Computed values

Ti2PtPdGa2 intermetallic (P-6m2, hexagonal), at 12 GPa | r2SCAN meta-GGA | volume 14.2 A^3/atom
HfPtCuIn intermetallic (F-43m, cubic) | DFT (PBEsol) | volume 16.7 A^3/atom
Mo3WIr2Cu2 intermetallic (C222, orthorhombic) | DFT (PBEsol) | E_form 0.07 eV/atom
AuSeH (P-1) | rVV10 (remark: without LO-TO splitting) | highest optical phonon frequency at Γ 4151 cm-1
VMo intermetallic (Cmmm, orthorhombic) | HSE06 hybrid DFT | average DOS within approximately ±0.4 eV of the Fermi level 0.727 states/eV per atom
Na2Li2TiO4 (sodium lithium titanium oxide) (C2/m, monoclinic) | MACE-MPA-0 (machine-learned potential) (remark: without LO-TO splitting) | highest optical phonon frequency at Γ 594 cm-1
Sr2SiF8 (C2/m), +3% uniaxial strain along [001] | DFT (PBEsol) (remark: without LO-TO splitting) | highest optical phonon frequency at Γ 786 cm-1
CH4 (C2/c, monoclinic) | PBEsol+D3(BJ) (remark: without LO-TO splitting) | highest optical phonon frequency at Γ 3096 cm-1